Simulation summary

When the band of the symmetric Hf-Cl stretch of Cl bonded to Hf (one mode per cell) at the reacting site after the step O-H* + HfCl4 → O-HfCl3* + HCl on dried amorphous SiO2, with strained, exposed Si and 1.4 free OH per nm² (1.5 nm² cell) is calculated with rev-vdW-DF2 (remark: not checked against measurements; one small patch, and a learned potential made the glass; the product may have lower forms), the infrared intensity (per cell, field normal to the surface) is 0.0 km/mol.
When an isolated pair of neutral Ge and Cd atoms (lowest electronic state found, relative to the separate atoms) is calculated with scalar-relativistic CCSD(T) (remark: not checked against measurements), the interaction energy (1.3 Å apart) is 43.85 eV, the interaction energy (1.4 Å apart) is 28.25 eV, the interaction energy (1.5 Å apart) is 18.26 eV, the interaction energy (1.6 Å apart) is 11.77 eV, the interaction energy (1.8 Å apart) is 4.424 eV and the interaction energy (2 Å apart) is 1.430 eV.
When an H atom (neighbours Ga at 1.55 Å (which has 3 O); nearest O at 2.58 and 2.84 Å) at an O vacancy holding one H (charge 0; as H on metal; the missing O was bonded to 3 Ga; nearest metals Ga at 1.7 Å, Ga at 2.0 Å, Ga at 2.1 Å, Ga at 3.4 Å and Ga at 3.6 Å) in a-InGaZnO (In:Ga:Zn = 1:3:2) is calculated with LAK on r²SCAN geometries (remark: a learned potential made the glass; this form is never the stable one in HSE06), the net s spin on the atom (in its PAW sphere) is 0.014 electrons.
When the antipolar Pbca phase of ZrO2 with Al and Nb substituted on 12.5% and 12.5% of the cation sites, respectively (zero stress, one Zr24Al4Nb4O64 special quasirandom structure (SQS)) is calculated with r2SCAN meta-GGA (remark: not checked against measurements), the shortest edge of the pseudocubic cell is 4.977 Å, the middle edge of the pseudocubic cell is 5.051 Å and the longest edge of the pseudocubic cell is 5.199 Å.
We ran ωB97M-V/SMD//B3LYP-D4 on Ge–Si bond cleavage in GeF3-SiH3 (a cluster model of SiGe) by OH⁻ in aqueous solution (with 3 extra explicit water molecules and 1 M etchant, via an associative route) (remark: this method missed its lab check; ωB97M-V's barriers for Ge and SiGe are far above those from measured etch rates) and found that its gas-phase electronic part of the Gibbs energy barrier at 25 °C is 172.7 kJ/mol, its continuum solvation part of the Gibbs energy barrier at 25 °C is -9.5 kJ/mol, its zero-point part of the Gibbs energy barrier at 25 °C is -12.3 kJ/mol, its thermal enthalpy part of the Gibbs energy barrier at 25 °C is -3.2 kJ/mol and its entropic (-TΔS) part of the Gibbs energy barrier at 25 °C is 6.4 kJ/mol.
We ran rev-vdW-DF2 on the reaction COOH* → CO* + OH* on Mo(110) and found that its C-O distance in the transition state (breaking bond) is 1.84 Å, its magnitude of the transition state's imaginary frequency (rigid slab) is 381 cm-1, its net Bader charge on the adsorbate in the transition state is -1.23 e and its zero-point correction to the forward barrier is -0.06 eV.
We ran RPBE//rev-vdW-DF2 on the surface reaction WBr5* + SiH3* ⟶ WBr4* + SiH3Br* on the Si-terminated tetragonal WSi2(112) slab (remark: further bonds break past the saddle; the top lies below the separated reactants or products) and found that its activation barrier from the separately adsorbed reactants is 0.34 eV.
We ran transition-state theory on HSE06-D3(BJ)//r²SCAN+rVV10 on the reaction Ge-H* + Ge2H6 → Ge-GeH3* + GeH4 on Ge(100) (2×1) reconstructed surface with every dimer atom capped by one H (A = 1.28 nm², P = 10 Pa) (remark: r2SCAN+rVV10 missed its lab check on sticking probabilities; a lower path may exist; with estimated vibrations) and found that its log10 of the rate constant of the reaction from the adsorbed state in s⁻¹ (250 °C) is -8.8.